Calculated properties

At the r²SCAN+rVV10 level, amorphous La44Ta31Al25 oxide (remark: a learned potential made the glass; this method failed its lab check; its conductivities tend to be low) shows an Allen–Feldman (AF) thermal conductivity at T = 300 K of 0.703 W/(m·K) and a thermal diffusivity at 300 K of 0.315 mm²/s.
At the r²SCAN+rVV10 level, melt-quenched amorphous 50.3SnO2–15.5In2O3–13.5Ga2O3–20.6ZnO (mol%) (remark: a learned potential made the glass) shows a phonon heat capacity C_v(100 K) in the harmonic approximation of 0.174 kJ/(kg K), a phonon heat capacity C_v(150 K) in the harmonic approximation of 0.256 kJ/(kg K), a phonon heat capacity C_v(200 K) in the harmonic approximation of 0.319 kJ/(kg K), a phonon heat capacity C_v(250 K) in the harmonic approximation of 0.366 kJ/(kg K), a phonon heat capacity C_v(300 K) in the harmonic approximation of 0.400 kJ/(kg K) and a phonon heat capacity C_v(400 K) in the harmonic approximation of 0.444 kJ/(kg K).
According to r²SCAN+rVV10, melt-quenched amorphous 78TiO2–22Y2O3 (mol%) (remark: a learned potential made the glass; this method failed its lab check; its conductivities tend to be low) has an Allen-Feldman thermal conductivity at 100 K of 0.493 W/(m·K), an Allen-Feldman thermal conductivity at 150 K of 0.712 W/(m·K), an Allen-Feldman thermal conductivity at 200 K of 0.870 W/(m·K), an Allen-Feldman thermal conductivity at 250 K of 0.982 W/(m·K), an Allen-Feldman thermal conductivity at 400 K of 1.16 W/(m·K) and an Allen-Feldman thermal conductivity at 500 K of 1.22 W/(m·K).
According to r²SCAN+rVV10, amorphous Si60Ca40 oxide (remark: a learned potential made the glass; this method failed its lab check; its conductivities tend to be low) has an Allen–Feldman (AF) thermal conductivity at T = 300 K of 0.826 W/(m·K) and a thermal diffusivity at 300 K of 0.411 mm²/s.